Calculated properties

| Compound | Space group | Functional | Remark | Formation energy per atom [eV/atom] |
|---|---|---|---|---|
| orthorhombic Sr3Cd2O5 | Immm, #71 | r2SCAN meta-GGA | - | -2.2 |
| SnGe3Te4 | Pmmm | WC | doubtful: it includes the strain energy of another functional's geometry | -0.1 |
| orthorhombic YAuZn | Pnma, #62 | r2SCAN meta-GGA | - | -0.8 |
| orthorhombic Nb2Ni | Fmmm, #69 | TM | - | -0.1 |